| Crystal | Space group | Functional | Average DOS within approximately ±0.2 eV of the Fermi level [states/eV per atom] |
|---|---|---|---|
| Mg2HgSnSe4 | Pmm2 | DFT (LDA) | 0.186 |
| Ti2SnS3Se3 | P3m1 | LAK | 0.115 |